Calculated properties

We ran DFT (r2SCAN) on Mo5B2Si [I4/mcm] and found that its electronic density of states near the Fermi level (within about 0.4 eV) is 0.584 states/eV per atom.
When NiFe [R-3m] (+1.6% biaxial strain in the (0001) plane) is calculated with MACE-MPA-0 (machine-learned potential), the strain energy per atom is 5.686 meV per atom and the mean in-plane normal stress in the tension-positive convention is 4.835 GPa.